Relaxed structures from a DFT study of these cases:
- the reaction Sc* + en(g) → Sc(en)* (en = ethylenediamine) at a top Sc atom (originally bonded to 5 F) on ScF3(100) at its fivefold site
- the reaction Sc(en)* + 3 F* → Sc vacancy + ScF3(en)(g) (en = ethylenediamine) at a top Sc atom (originally bonded to 5 F) on ScF3(100) at its fivefold site
- the reaction Sc* + 3 F* → Sc vacancy + ScF3(g) at a top Sc atom (originally bonded to 5 F) on ScF3(100) at its fivefold site
- the reaction Sc* + 3 F* + en(g) → Sc vacancy + ScF3(en)(g) (en = ethylenediamine) at a top Sc atom (originally bonded to 5 F) on ScF3(100) at its fivefold site
- the etch reaction ScF3(s) + en(g) → ScF3(en)(g) (en = ethylenediamine) of bulk ScF3 (Pm-3m)
- a top Sc atom (originally bonded to 5 F) carrying 1 en (en = ethylenediamine) on ScF3(100) at its fivefold site

They can include metastable forms and reference structures, such as a clean host or a free molecule. Learned potentials proposed many of the starting structures, and made any amorphous part.

A slab (C2F90H8N2Sc30), relaxed in r2SCAN+rVV10 with the first 35 atoms held:
132
Lattice="12.7155 0 0 0 12.7155 0 0 0 32.5" pbc="T T F"
F 8.837 1.39 6.002
F 1.21 3.934 6.002
F 6.298 6.477 6
F 11.379 9.02 6.001
F 3.749 11.561 6.002
Sc 8.912 1.263 7.825
Sc 1.282 3.806 7.824
Sc 6.368 6.349 7.822
Sc 11.455 8.892 7.823
Sc 3.825 11.435 7.824
F 10.866 0.598 7.906
F 0.639 1.844 7.917
F 3.237 3.141 7.907
F 5.725 4.387 7.915
F 8.323 5.684 7.906
F 10.812 6.931 7.918
F 0.694 8.227 7.903
F 3.183 9.474 7.919
F 5.78 10.771 7.904
F 8.268 12.017 7.918
F 4.487 0.663 8.087
F 6.963 1.904 8.101
F 9.573 3.205 8.089
F 12.049 4.447 8.099
F 1.943 5.748 8.091
F 4.419 6.989 8.096
F 7.029 8.292 8.088
F 9.506 9.533 8.1
F 12.117 10.835 8.087
F 1.877 12.076 8.102
Sc 0.005 0.001 8.293
Sc 5.091 2.544 8.293
Sc 10.177 5.087 8.293
Sc 2.548 7.63 8.292
Sc 7.634 10.173 8.293
F 1.308 3.713 9.967
F 6.414 6.205 9.966
F 11.543 8.822 9.963
F 3.914 11.302 9.967
F 8.952 1.194 10.071
F 12.629 0.122 10.205
F 5.071 2.698 10.205
F 10.092 5.166 10.208
F 2.47 7.77 10.21
F 7.535 10.331 10.202
Sc 1.275 3.81 11.919
Sc 6.359 6.35 11.915
F 6.925 8.282 11.907
Sc 11.447 8.893 11.914
Sc 3.822 11.439 11.914
F 1.889 12.003 11.909
F 4.397 0.658 11.96
F 12.059 4.381 12.049
F 1.833 5.752 12.017
F 4.419 6.921 11.999
F 9.511 9.466 11.97
Sc 8.91 1.257 12.098
F 6.958 1.85 12.115
F 9.487 3.214 12.13
F 3.198 3.257 12.088
F 10.887 6.971 12.062
F 12.029 10.82 12.068
F 10.858 0.68 12.24
F 0.721 1.886 12.183
Sc 5.085 2.54 12.25
F 8.278 5.789 12.199
F 0.653 8.333 12.222
F 3.248 9.52 12.218
Sc 7.627 10.154 12.246
F 5.728 10.856 12.246
F 8.325 12.026 12.232
F 5.785 4.44 12.251
Sc 10.174 5.087 12.259
Sc 2.544 7.627 12.269
Sc 0.018 12.708 12.252
F 1.303 3.89 14.001
F 6.316 6.576 13.982
F 11.304 8.895 13.989
F 3.675 11.639 13.982
F 8.877 1.306 14.099
F 4.873 2.457 14.201
F 10.305 5.245 14.213
F 2.608 7.506 14.228
F 7.642 9.861 14.192
F 0.254 12.572 14.2
F 8.232 12.039 15.845
F 10.874 0.711 15.856
F 6.931 1.766 15.918
F 9.605 3.175 15.913
Sc 1.303 3.819 15.916
Sc 6.36 6.374 15.886
Sc 11.419 8.884 15.9
Sc 3.775 11.46 15.887
F 5.769 4.477 16.032
F 8.233 5.745 16.149
F 0.589 8.275 16.097
F 3.192 9.57 16.087
F 5.64 10.797 16.085
Sc 8.907 1.25 16.211
F 0.726 1.934 16.185
F 12.03 10.75 16.203
Sc 12.704 0.007 16.277
F 4.375 0.583 16.346
Sc 5.108 2.514 16.279
F 3.153 3.214 16.316
F 12.164 4.435 16.27
Sc 10.19 5.053 16.296
F 1.903 5.675 16.282
F 4.498 6.946 16.289
F 10.842 7.031 16.344
F 9.563 9.495 16.286
Sc 7.605 10.181 16.266
Sc 2.543 7.631 16.359
F 6.96 8.206 16.378
F 1.937 12.016 16.384
H 10.415 12.309 18.007
N 9.501 0.018 18.139
F 12.393 0.029 18.117
F 5.433 2.66 18.114
H 7.399 2.859 18.052
F 10.024 4.806 18.144
F 7.638 10.51 18.11
N 8.32 2.441 18.171
F 2.48 7.765 18.189
H 8.828 11.97 18.233
H 8.979 3.215 18.277
C 9.531 0.779 19.401
H 7.398 1.038 19.413
H 10.436 1.391 19.405
C 8.301 1.653 19.415
H 9.566 0.124 20.275
H 8.271 2.288 20.305

A slab (C2F90H8N2Sc30), relaxed in r2SCAN+rVV10 with the first 35 atoms held:
132
Lattice="12.7155 0 0 0 12.7155 0 0 0 32.5" pbc="T T F"
F 8.837 1.39 6.002
F 1.21 3.934 6.002
F 6.298 6.477 6
F 11.379 9.02 6.001
F 3.749 11.561 6.002
Sc 8.912 1.263 7.825
Sc 1.282 3.806 7.824
Sc 6.368 6.349 7.822
Sc 11.455 8.892 7.823
Sc 3.825 11.435 7.824
F 10.866 0.598 7.906
F 0.639 1.844 7.917
F 3.237 3.141 7.907
F 5.725 4.387 7.915
F 8.323 5.684 7.906
F 10.812 6.931 7.918
F 0.694 8.227 7.903
F 3.183 9.474 7.919
F 5.78 10.771 7.904
F 8.268 12.017 7.918
F 4.487 0.663 8.087
F 6.963 1.904 8.101
F 9.573 3.205 8.089
F 12.049 4.447 8.099
F 1.943 5.748 8.091
F 4.419 6.989 8.096
F 7.029 8.292 8.088
F 9.506 9.533 8.1
F 12.117 10.835 8.087
F 1.877 12.076 8.102
Sc 0.005 0.001 8.293
Sc 5.091 2.544 8.293
Sc 10.177 5.087 8.293
Sc 2.548 7.63 8.292
Sc 7.634 10.173 8.293
F 9.009 1.208 9.975
F 1.351 3.775 9.975
F 6.446 6.245 9.974
F 11.531 8.88 10.025
F 3.901 11.341 9.977
F 12.566 0.047 10.201
F 5.005 2.673 10.208
F 10.089 5.114 10.21
F 2.468 7.72 10.213
F 7.518 10.252 10.205
Sc 8.912 1.267 11.941
Sc 1.286 3.808 11.928
Sc 6.372 6.356 11.927
Sc 3.823 11.439 11.928
F 1.881 11.998 11.929
F 4.385 0.662 12.045
F 0.725 1.879 11.98
F 6.968 1.856 11.968
F 4.437 6.913 11.959
F 10.903 6.948 12.014
F 6.933 8.29 12.049
Sc 11.455 8.89 12.031
F 9.507 9.478 12.041
F 9.493 3.2 12.14
F 12.069 4.369 12.072
F 1.843 5.735 12.133
F 8.347 12.045 12.05
Sc 0.017 0.006 12.217
F 3.209 3.257 12.177
F 5.804 4.433 12.203
F 8.29 5.784 12.201
F 0.691 8.34 12.233
F 3.274 9.515 12.18
F 12.035 10.845 12.216
F 5.735 10.892 12.213
F 10.85 0.71 12.253
Sc 5.098 2.544 12.263
Sc 10.188 5.096 12.267
Sc 2.564 7.625 12.277
Sc 7.638 10.178 12.263
F 8.717 1.196 13.95
F 1.218 3.655 14.024
F 6.293 6.472 14.007
F 11.314 8.766 14.034
F 3.653 11.558 14.02
F 0.382 0.231 14.168
F 5.064 2.465 14.231
F 10.28 5.232 14.226
F 2.781 7.513 14.221
F 7.592 10.187 14.226
F 12.093 10.869 15.634
F 10.909 0.854 15.775
F 9.423 3.241 15.771
Sc 8.927 1.316 15.904
Sc 1.262 3.75 15.937
Sc 6.35 6.386 15.92
F 0.673 8.226 15.884
Sc 3.787 11.442 15.93
F 6.997 1.807 16.114
F 5.766 4.482 16.135
Sc 11.48 8.893 16.098
F 9.529 9.491 16.119
Sc 12.7 12.681 16.117
F 12.112 4.34 16.228
F 1.882 5.605 16.194
F 3.22 9.565 16.19
F 5.674 10.901 16.173
F 8.494 12.097 16.195
F 4.34 0.602 16.293
F 3.135 3.161 16.275
Sc 10.165 5.076 16.317
F 8.226 5.799 16.256
Sc 2.525 7.595 16.339
F 6.925 8.26 16.282
Sc 7.661 10.2 16.347
Sc 5.107 2.532 16.351
F 4.5 6.925 16.354
F 10.862 6.964 16.397
F 0.68 1.88 16.515
F 1.892 12.018 16.463
H 10.65 11.895 17.529
F 11.736 9.431 17.886
N 11.505 12.198 17.995
F 10.04 4.461 18.093
N 9.072 1.644 18.184
F 5.328 2.538 18.189
F 2.398 7.642 18.17
F 7.683 10.39 18.189
H 9.474 2.584 18.288
H 8.085 1.762 18.415
H 11.818 11.334 18.444
H 11.617 1.486 18.683
C 11.166 0.537 18.99
C 9.671 0.743 19.201
H 9.146 12.499 19.165
H 11.623 0.262 19.94
H 9.519 1.166 20.198

A slab (C2F90H8N2Sc30), relaxed in r2SCAN+rVV10 with the first 35 atoms held:
132
Lattice="12.7155 0 0 0 12.7155 0 0 0 32.5" pbc="T T F"
F 8.837 1.39 6.002
F 1.21 3.934 6.002
F 6.298 6.477 6
F 11.379 9.02 6.001
F 3.749 11.561 6.002
Sc 8.912 1.263 7.825
Sc 1.282 3.806 7.824
Sc 6.368 6.349 7.822
Sc 11.455 8.892 7.823
Sc 3.825 11.435 7.824
F 10.866 0.598 7.906
F 0.639 1.844 7.917
F 3.237 3.141 7.907
F 5.725 4.387 7.915
F 8.323 5.684 7.906
F 10.812 6.931 7.918
F 0.694 8.227 7.903
F 3.183 9.474 7.919
F 5.78 10.771 7.904
F 8.268 12.017 7.918
F 4.487 0.663 8.087
F 6.963 1.904 8.101
F 9.573 3.205 8.089
F 12.049 4.447 8.099
F 1.943 5.748 8.091
F 4.419 6.989 8.096
F 7.029 8.292 8.088
F 9.506 9.533 8.1
F 12.117 10.835 8.087
F 1.877 12.076 8.102
Sc 0.005 0.001 8.293
Sc 5.091 2.544 8.293
Sc 10.177 5.087 8.293
Sc 2.548 7.63 8.292
Sc 7.634 10.173 8.293
F 1.303 3.711 9.966
F 6.416 6.21 9.968
F 11.551 8.816 9.963
F 3.921 11.303 9.966
F 8.952 1.195 10.07
F 12.631 0.13 10.204
F 5.077 2.69 10.205
F 10.093 5.17 10.207
F 2.46 7.771 10.209
F 7.521 10.329 10.2
Sc 1.278 3.81 11.917
Sc 6.36 6.352 11.917
F 6.976 8.267 11.919
Sc 11.449 8.897 11.913
F 9.529 9.519 11.947
Sc 3.826 11.44 11.912
F 1.911 12.058 11.898
F 4.454 0.64 11.975
F 1.884 5.738 12.012
F 4.437 6.971 11.989
Sc 8.915 1.259 12.097
F 6.978 1.899 12.128
F 3.185 3.204 12.073
F 9.539 3.2 12.13
F 12.078 4.431 12.051
F 10.839 6.992 12.067
F 12.084 10.806 12.053
F 10.848 0.633 12.234
F 0.674 1.904 12.197
F 5.74 4.457 12.243
F 8.264 5.744 12.203
F 0.637 8.286 12.241
F 3.202 9.536 12.208
Sc 7.632 10.157 12.244
F 8.278 12.046 12.224
Sc 5.089 2.542 12.254
Sc 10.176 5.09 12.258
Sc 2.546 7.628 12.268
F 5.715 10.808 12.259
Sc 0.023 12.708 12.252
F 1.326 3.898 13.997
F 6.309 6.566 13.989
F 11.282 8.929 13.99
F 3.658 11.632 13.976
F 8.899 1.297 14.099
F 4.865 2.486 14.205
F 10.302 5.255 14.21
F 2.639 7.51 14.226
F 7.689 9.872 14.189
F 0.253 12.55 14.2
F 10.839 0.572 15.872
F 6.987 1.951 15.887
F 9.435 3.243 15.894
Sc 1.288 3.809 15.91
Sc 6.349 6.406 15.898
Sc 11.43 8.875 15.901
Sc 3.805 11.468 15.879
F 8.382 12.014 15.874
F 0.6 8.259 16.043
F 5.69 10.843 16.011
F 0.688 1.921 16.134
F 5.721 4.527 16.093
F 3.22 9.579 16.109
Sc 8.915 1.271 16.209
F 12.126 4.38 16.228
F 8.225 5.81 16.186
F 4.442 0.59 16.303
Sc 5.12 2.557 16.284
F 3.138 3.203 16.336
Sc 10.154 5.07 16.29
F 1.885 5.672 16.273
F 4.493 6.976 16.315
F 10.862 7.022 16.337
F 9.58 9.458 16.335
Sc 7.65 10.189 16.265
F 12.09 10.712 16.252
Sc 12.71 12.685 16.279
Sc 2.54 7.635 16.355
F 6.95 8.239 16.364
F 1.967 12.036 16.384
H 10.531 2.799 18.034
H 7.27 12.491 18.026
F 12.445 0.138 18.125
F 5.43 2.531 18.13
F 10.134 4.784 18.134
F 7.51 10.533 18.096
N 7.708 0.685 18.154
H 10.915 1.223 18.244
N 10.13 1.872 18.154
F 2.427 7.766 18.183
H 6.953 1.365 18.266
C 8.494 0.639 19.4
C 9.365 1.87 19.414
H 8.749 2.773 19.437
H 9.11 12.452 19.379
H 7.857 0.589 20.287
H 10.018 1.889 20.291

A slab (C2F90H8N2Sc30), relaxed in r2SCAN+rVV10 with the first 35 atoms held:
132
Lattice="12.7155 0 0 0 12.7155 0 0 0 32.5" pbc="T T F"
F 8.837 1.39 6.002
F 1.21 3.934 6.002
F 6.298 6.477 6
F 11.379 9.02 6.001
F 3.749 11.561 6.002
Sc 8.912 1.263 7.825
Sc 1.282 3.806 7.824
Sc 6.368 6.349 7.822
Sc 11.455 8.892 7.823
Sc 3.825 11.435 7.824
F 10.866 0.598 7.906
F 0.639 1.844 7.917
F 3.237 3.141 7.907
F 5.725 4.387 7.915
F 8.323 5.684 7.906
F 10.812 6.931 7.918
F 0.694 8.227 7.903
F 3.183 9.474 7.919
F 5.78 10.771 7.904
F 8.268 12.017 7.918
F 4.487 0.663 8.087
F 6.963 1.904 8.101
F 9.573 3.205 8.089
F 12.049 4.447 8.099
F 1.943 5.748 8.091
F 4.419 6.989 8.096
F 7.029 8.292 8.088
F 9.506 9.533 8.1
F 12.117 10.835 8.087
F 1.877 12.076 8.102
Sc 0.005 0.001 8.293
Sc 5.091 2.544 8.293
Sc 10.177 5.087 8.293
Sc 2.548 7.63 8.292
Sc 7.634 10.173 8.293
F 8.969 1.14 9.989
F 1.32 3.676 9.969
F 6.437 6.233 9.967
F 11.543 8.749 9.965
F 3.901 11.346 10.029
F 12.607 0.191 10.191
F 5.02 2.676 10.206
F 10.12 5.26 10.209
F 2.448 7.749 10.206
F 7.547 10.349 10.204
F 9.6 3.179 11.942
Sc 1.282 3.805 11.916
Sc 6.371 6.361 11.919
F 7.047 8.257 11.932
Sc 11.454 8.888 11.909
F 9.564 9.572 11.9
F 1.91 12.123 11.94
Sc 8.914 1.268 11.959
F 7.011 1.945 12.019
F 12.098 4.487 12.018
F 1.941 5.702 11.983
F 4.464 7.019 11.993
F 12.138 10.793 11.953
Sc 3.833 11.44 12.042
F 4.514 0.641 12.064
F 10.81 0.582 12.21
F 0.602 1.917 12.215
F 3.163 3.143 12.172
F 5.706 4.48 12.163
F 8.259 5.689 12.222
F 10.786 7.011 12.244
F 0.616 8.223 12.244
F 3.152 9.528 12.202
Sc 0.018 12.704 12.193
Sc 5.099 2.549 12.267
Sc 10.18 5.077 12.266
Sc 2.552 7.619 12.266
Sc 7.652 10.161 12.252
F 5.738 10.76 12.28
F 8.257 12.087 12.261
F 8.915 1.511 13.983
F 1.226 3.891 14
F 6.314 6.538 13.999
F 11.325 9.128 13.983
F 3.657 11.571 14.032
F 5.119 2.639 14.22
F 10.249 4.954 14.233
F 2.585 7.393 14.209
F 7.859 9.817 14.179
F 0.092 12.551 14.18
F 8.384 12.034 15.706
F 5.783 10.77 15.815
Sc 8.897 1.241 15.943
Sc 1.283 3.843 15.909
Sc 6.363 6.396 15.914
Sc 11.432 8.899 15.878
F 3.16 9.526 15.924
F 10.851 0.63 15.99
F 4.439 0.676 16.059
F 8.241 5.736 16.125
F 10.845 7.02 16.113
F 0.58 8.293 16.055
Sc 3.876 11.431 16.137
F 7.034 1.872 16.164
F 5.757 4.533 16.193
Sc 7.644 10.189 16.241
Sc 0.035 12.691 16.168
F 0.636 1.932 16.268
Sc 5.099 2.544 16.347
F 9.576 3.104 16.306
F 3.116 3.202 16.259
F 12.136 4.396 16.313
F 1.876 5.675 16.269
F 4.512 6.992 16.299
Sc 2.555 7.666 16.328
F 1.882 12.091 16.304
Sc 10.171 5.061 16.358
F 7.026 8.217 16.419
F 9.619 9.496 16.39
F 12.057 10.775 16.398
F 7.702 10.778 18.021
F 3.98 11.338 17.98
H 10.285 11.91 17.99
N 8.855 0.685 18.191
H 11.133 1.791 18.182
F 5.191 2.561 18.191
F 10.145 5.12 18.202
F 2.383 7.743 18.157
H 8.084 0.013 18.254
N 12.504 0.229 18.448
C 10.055 12.703 18.704
H 0.595 0.766 18.759
C 11.25 0.93 18.843
H 8.608 1.465 18.796
H 12.572 12.057 18.942
H 9.837 12.216 19.659
H 11.327 1.308 19.865

A molecule (C2F3H8N2Sc), relaxed in r2SCAN+rVV10:
16
C2F3H8N2Sc
Sc 0.395 -0.981 1.595
F 1.274 -2.205 0.468
F -1.107 -1.673 2.498
F 1.483 -0.068 2.83
N 1.123 0.776 0.183
C 0.509 0.695 -1.15
C -0.992 0.547 -0.97
N -1.239 -0.6 -0.085
H 2.125 0.628 0.143
H 0.987 1.69 0.604
H 0.733 1.556 -1.786
H 0.908 -0.198 -1.635
H -1.485 0.458 -1.943
H -1.393 1.438 -0.481
H -2.166 -0.589 0.323
H -1.153 -1.474 -0.595
